DFT results

According to GGA-PBEsol, a sheet of SnGeS2 has an electron affinity of 3.2 eV.
According to GGA-PBEsol, the (11-20) surface of Sn2PbSeTe2 [P3m1] (8.8 Å film) has an electron affinity of 4.0 eV.
At the GGA-PBEsol level, a (010)-oriented ordered Sc0.75Al0.25N surface [P2_1/m] (7.7 Å film) shows an electron affinity of 3.0 eV.
According to r²SCAN, the (001) surface of CaI2 [Pnnm] (6.8 Å film) has an electron affinity of 2.2 eV.
According to HSE06@PBE, a (110)-oriented B3 zinc monoxide surface (4.9 Å film) has an electron affinity of 4.3 eV. Measurements on ZnO (wurtzite, P63mc) find an electron affinity of 4.35 eV.
At the GGA-PBEsol level, a two-dimensional crystal of ordered GeS0.5Se0.5 [Pmc2_1] (2 layers) (remark: doubtful) shows an electron affinity of 3.7 eV.
At the GGA-PBEsol level, a two-dimensional crystal of In5GaTe4Se2 shows an electron affinity of 3.9 eV.
According to LDA, a two-dimensional crystal of WSeTe [P-3m1] (2 layers) has an electron affinity of 3.6 eV.
At the HSE06@PBE level, a (001)-oriented gamma-lithium metaaluminate surface (4.7 Å film) shows an electron affinity of 2.3 eV.
According to PBE+D3(BJ), a sheet of Ga2SeS [P3m1] (2 layers) has an electron affinity of 3.8 eV.
According to TPSS, the (100) surface of Ge2Si [Pmn21] (8.0 Å film, hydrogen-capped) has an electron affinity of 3.3 eV.
At the r²SCAN+rVV10 level, a sheet of 2H-WTe2 [P63/mmc] (2 layers) shows an electron affinity of 3.7 eV.
According to LDA, a (100)-oriented dicesium trisulfide surface [Cmc2_1] (15.1 Å film) has an electron affinity of 3.0 eV.
According to GGA-PBE, a (11-20)-oriented ordered AlP0.6As0.4 surface [R3m] (5.9 Å film) has an electron affinity of 5.2 eV.
At the HSE06@PBE level, a (110)-oriented LiAgCl2 surface [P4/mmm] (5.3 Å film) shows an electron affinity of 3.3 eV.
At the r²SCAN+D4 level, a (101)-oriented bct carbon surface [I4/mmm] (4.3 Å film, hydrogen-capped) shows an electron affinity of 0.6 eV.